PET-MAD-S 1.6 (machine-learned potential) predicts that Cd2GeSe4 in I-4 has a lowest optical phonon at the zone centre (negative if imaginary) of 54.18 cm⁻¹.
r2SCAN gives Sr2HfS4 in Pbam, no. 55 (+0.5% [010] uniaxial strain) a lowest optical phonon at the zone centre (negative if imaginary) of 20.23 cm⁻¹, a mean electronic relative permittivity of 5.378 and a long-wavelength refractive index (mean over directions) of 2.319.
PBEsol+D3(BJ) gives AsTe2 in C2/m, no. 12 a lowest optical phonon at the zone centre (negative if imaginary) of 39.19 cm⁻¹.
PBEsol gives CsCl in P63/mmc, no. 194 a lowest optical phonon at the zone centre (negative if imaginary) of 41.16 cm⁻¹.
HSE06 predicts that MgRhNiIn in F-43m, no. 216 has a lowest optical phonon at the zone centre (negative if imaginary) of 149.9 cm⁻¹.
LDA gives CuAlSnSe4 in I-4 (-1% biaxial strain in the (001) plane) a lowest optical phonon at the zone centre (negative if imaginary) of 67.45 cm⁻¹.
r2SCAN gives InAlO2 in Pna21, no. 33 a lowest optical phonon at the zone centre (negative if imaginary) of 24.96 cm⁻¹.
HSE06 predicts that CaNbB4 in P6/mmm has a lowest optical phonon at the zone centre (negative if imaginary) of 210.4 cm⁻¹.
r2SCAN gives CoPd3Si8 in Pm-3m a lowest optical phonon at the zone centre (negative if imaginary) of 105.6 cm⁻¹.
HSE06 predicts that ZrCuIn2 in P4/mmm, no. 123 has a lowest optical phonon at the zone centre (negative if imaginary) of 81.22 cm⁻¹.
PBEsol gives Au2Te2S in C2/m, no. 12 a lowest optical phonon at the zone centre (negative if imaginary) of 16.65 cm⁻¹.
PET-OMat-S (machine-learned potential) predicts that MgSiO3 in Ibam (+1.12% shear strain between [001] and [010]) has a lowest optical phonon at the zone centre (negative if imaginary) of 23.61 cm⁻¹.
r²SCAN+D3(BJ) gives AlTe in R-3m, no. 166 a lowest optical phonon at the zone centre (negative if imaginary) of 51.89 cm⁻¹ and a lattice thermal conductivity along the c axis at 300 K of 1.499 W/(m K).
r2SCAN gives Hf5Mo in Cmmm a lowest optical phonon at the zone centre (negative if imaginary) of 52.87 cm⁻¹.
r2SCAN predicts that SnZn4Se5 in Imm2, no. 44 ((001)-plane biaxial strain: +1%) has a lowest optical phonon at the zone centre (negative if imaginary) of 25.79 cm⁻¹, a mean electronic relative permittivity of 7.418 and a long-wavelength refractive index (mean over directions) of 2.724.
HSEsol predicts that Li2IrSb in F-43m, no. 216 has a lowest optical phonon at the zone centre (negative if imaginary) of 150.9 cm⁻¹.